Relaxed structures from a DFT study of Be on Ga's site next to Sn on Ga's site in Ga2O3 (C2/m); on the Ga site with 4 O at a mean 1.84 Å and the Ga site with 6 O at a mean 2.00 Å

They can include metastable forms, forms that only their symmetry keeps from distorting, and reference structures, such as a clean host or a free molecule. Many lattices were held, and may come from another functional. Learned potentials proposed many of the starting structures, and made any amorphous part.

A supercell with the defect (1 Be, 66 Ga, 102 O and 1 Sn atoms, charge +1, net moment 1 μB), relaxed in HSE06:
170
Lattice="-3.3507 -4.5598 -11.2842 -1.3888 -12.1593 5.641 -10.8679 6.0797 -5.6454" pbc="T T T"
Ga -13.52 1.51 -15.281
O -13.055 -4.565 -13.482
O -13.054 -1.524 -13.503
O -13.058 1.497 -13.508
Ga -10.165 -3.012 -12.96
Ga -10.174 0.054 -12.945
O -9.192 -4.544 -12.659
O -9.194 -1.485 -12.666
Ga -13.403 -3.031 -12.355
Ga -13.406 -6.079 -12.329
Ga -13.402 -0.018 -12.342
O -5.386 -4.556 -11.661
O -11.513 -3.036 -11.664
O -11.5 -6.075 -11.607
O -11.517 0.009 -11.648
O -13.546 -7.564 -10.899
O -7.438 -6.076 -10.923
O -13.547 -4.59 -10.901
O -7.452 -3.041 -10.925
O -13.564 -1.53 -10.929
Ga -11.65 -7.649 -10.287
Ga -11.65 -4.507 -10.288
Ga -5.565 -3.046 -10.251
Ga -11.679 -10.643 -10.23
Ga -5.549 -6.082 -10.238
Ga -11.68 -1.515 -10.229
Ga -11.67 1.511 -10.237
O -9.774 -7.58 -9.905
O -3.639 -6.083 -9.923
O -9.774 -4.577 -9.904
O -9.771 -1.529 -9.922
O -9.766 1.511 -9.911
Ga -8.783 -9.112 -9.627
Ga -8.757 -6.079 -9.607
Ga -8.785 -3.046 -9.622
Ga -8.785 -0.012 -9.621
O -12.017 -12.152 -9.081
O -12.004 -9.102 -9.088
O -5.888 -7.603 -9.082
O -5.888 -4.559 -9.086
O -12.005 -3.055 -9.087
O -5.903 -1.522 -9.094
O -12.023 -0.006 -9.078
O -12.01 3.035 -9.084
O -11.928 -6.077 -8.926
O -8.337 -12.139 -7.853
O -8.354 -9.09 -7.851
O -8.262 -6.076 -7.854
O -8.353 -3.063 -7.846
O -8.335 -0.022 -7.845
Ga -5.444 -10.641 -7.311
Ga -11.544 -8.995 -7.309
Ga -5.446 -7.603 -7.304
Ga -5.443 -4.567 -7.307
Ga -11.543 -3.159 -7.309
Ga -5.473 -1.545 -7.321
Ga -11.561 -0.048 -7.303
Ga -11.559 3.02 -7.305
O -4.452 -12.159 -6.995
O -10.596 -10.568 -7.023
O -4.446 -9.126 -7.01
O -10.621 -7.44 -7.018
Be -11.438 -6.076 -7.04
O -4.446 -6.085 -7.019
O -10.619 -4.712 -7.013
O -4.439 -3.039 -7.03
O -10.598 -1.586 -7.016
O -10.584 1.49 -7.015
O -10.574 4.55 -7.026
Ga -8.676 -13.66 -6.694
Ga -8.686 -10.614 -6.699
Ga -8.712 -7.567 -6.704
Ga -8.708 -4.586 -6.698
Ga -2.528 -3.108 -6.693
Ga -8.69 -1.541 -6.688
Ga -8.676 1.503 -6.687
O -6.781 -13.673 -6.013
O -6.784 -10.634 -6.015
O -12.904 -9.093 -6.017
O -6.783 -7.599 -6.01
O -12.779 -6.075 -6.043
O -6.777 -4.551 -6.01
O -6.783 -1.526 -6.01
O -6.78 1.513 -6.01
O -8.842 -12.153 -5.287
O -8.842 -9.108 -5.293
O -8.814 -6.076 -5.279
O -2.696 -4.558 -5.283
O -8.835 -3.044 -5.283
O -2.691 -1.524 -5.274
O -8.833 -0.008 -5.277
O -8.83 3.038 -5.283
Ga -6.964 -12.151 -4.611
Ga -6.958 -9.096 -4.621
Ga -13.004 -7.618 -4.587
Ga -6.935 -6.074 -4.611
Ga -6.942 -3.047 -4.61
Ga -6.943 -0.003 -4.601
Ga -6.943 3.047 -4.598
O -5.04 -15.215 -4.292
O -5.043 -12.155 -4.25
O -5.042 -9.094 -4.287
O -11.123 -7.612 -4.257
O -5.024 -6.067 -4.278
O -5.023 -3.034 -4.283
O -11.153 -1.519 -4.256
O -5.014 0.004 -4.302
O -11.156 1.516 -4.266
O -11.121 -4.552 -4.247
Ga -4.077 -13.697 -4.043
Ga -4.078 -10.613 -4.043
Ga -10.151 -9.14 -3.974
Ga -4.041 -7.583 -3.991
Ga -10.144 -6.085 -3.985
Ga -4.038 -4.552 -3.982
Ga -10.146 -3.026 -3.968
Ga -4.054 -1.52 -3.963
Ga -10.167 0.001 -3.976
Ga -10.171 3.038 -3.991
O -7.293 -10.625 -3.457
O -7.284 -7.591 -3.44
O -7.281 -4.555 -3.444
O -7.272 -1.52 -3.437
O -7.269 1.522 -3.448
O -3.565 -13.736 -2.267
O -3.563 -10.578 -2.267
O -9.703 -9.141 -2.201
O -3.577 -7.572 -2.219
O -9.702 -6.091 -2.209
O -3.582 -4.543 -2.209
O -9.698 -3.033 -2.189
O -3.583 -1.509 -2.204
O -3.589 1.532 -2.205
Ga -6.864 -10.613 -1.684
Ga -6.822 -7.594 -1.669
Ga -6.812 -4.556 -1.679
Ga -6.821 -1.51 -1.659
O -5.871 -12.158 -1.413
O -5.827 -9.123 -1.387
O -5.83 -6.076 -1.378
O -11.96 -4.557 -1.377
O -5.837 -3.032 -1.367
Sn -3.864 -12.157 -1.05
Ga -3.916 -9.048 -1.051
Ga -10.049 -7.613 -1.055
Ga -3.921 -6.054 -1.052
Ga -10.046 -4.577 -1.07
Ga -3.922 -3.03 -1.043
Ga -3.927 0.009 -1.043
O -2.035 -9.142 -0.369
O -8.16 -7.603 -0.368
O -2.036 -6.087 -0.361
O -8.159 -4.558 -0.38
O -2.033 -3.042 -0.365
O -4.08 -10.631 0.367
O -4.087 -7.599 0.358
O -10.212 -6.068 0.356
O -4.092 -4.553 0.361
Ga -2.19 -7.593 1.044
Ga -2.198 -4.558 1.046
Ga -2.133 -10.624 1.054
O -6.412 -9.111 1.354
O -6.415 -6.071 1.356
Ga -5.445 -10.628 1.675
Ga -5.431 -7.589 1.657
O -2.513 -12.159 2.182
O -2.534 -9.118 2.199
O -2.548 -6.08 2.202
Ga -2.079 -12.165 3.971
Ga -2.089 -9.119 3.975
